First-principles data

IrLiSc₂ (Fm3̄m) by GGA-PBEsol -> formation energy from the elements -0.64 eV per atom